Computed values

NH4AsO2 (P21/c); r²SCAN+rVV10 and r²SCAN; strongest infrared line 2859 cm-1; strongest infrared line's intensity 2433 km/mol; total infrared intensity 9778 km/mol; highest polar longitudinal frequency 3230 cm-1
Sr₅P₃O₁₂Br (P6₃/m); r²SCAN; strongest infrared line 1008 cm-1; strongest infrared line's intensity 4552 km/mol; total infrared intensity 11944 km/mol; highest polar longitudinal frequency 1095 cm-1
Sn₃PS₄F₃ (R3); r²SCAN; strongest infrared line 424 cm-1; strongest infrared line's intensity 1726 km/mol; total infrared intensity 5580 km/mol; highest polar longitudinal frequency 561 cm-1
Ga₂Au₂SeS₃ (C2); r²SCAN; strongest infrared line 293 cm-1; strongest infrared line's intensity 329 km/mol; total infrared intensity 1815 km/mol; highest polar longitudinal frequency 384 cm-1